## ordered MnS0.25Se0.75 (space group Cm)
r2SCAN results
remark: not the ground state
ΔE_f: -0.93 eV atom⁻¹

## ordered Ta0.5Nb0.5C (space group Pmmn)
PET-OMAD-S (machine-learned potential) results
ΔE_f: -0.66 eV atom⁻¹

## AgAu2Mg2Y2Zn (space group P-4m2)
r²SCAN+SOC results
ΔE_f: -0.60 eV atom⁻¹

## HI2La (space group R3m)
RPA@r²SCAN results
ΔE_f: -1.58 eV atom⁻¹

## AgCu2Pd6Zn3 (space group P-1)
r2SCAN results
ΔE_f: -0.27 eV atom⁻¹

## Ag8Cr (space group I4/mmm)
HSE06 results
ΔE_f: 0.04 eV atom⁻¹

## zinc silicate (space group Cmmm)
MACE-MPA-0 (machine-learned potential) results
ΔE_f: -1.95 eV atom⁻¹
expt.: Zn2SiO4 (R-3): formation enthalpy = -1636.7 kJ/mol (298 K)

## AlCo4Ga5Ir2 (space group I4/mmm)
LDA results
remark: doubtful: it includes the strain energy of another functional's geometry
ΔE_f: -0.44 eV atom⁻¹